Calculated properties

Within WC, cadmium aluminate in #111 is found to have a theoretical direct band gap of 2.454 eV.
Within ωB97X, BaBi2In2O7 in #155 is found to have a theoretical direct band gap of 8.999 eV.